Computed values

When B at an interstitial site in monoclinic HfO2 (spin-polarized, total moment 1 μB at charge state +2 and 0 μB at charge state +1, not the lowest-energy structure but a metastable one at charge state +2) is calculated with DD-r2SCAN (remark: one charge is never the lowest (negative U); such values missed their lab check), the vertical transition energy for radiative electron capture, initial charge state +2 is 1.56 eV and the E_opt (vertical), electron photoionization to the conduction band from charge +1 is 4.49 eV.